Calculated properties

mBJ gives Cs3SeO4F [P-43m] a CBM effective mass of 0.95 m_0.
HSE06 hybrid DFT gives Co5W [#189] a calculated E_gap of 0.00 eV.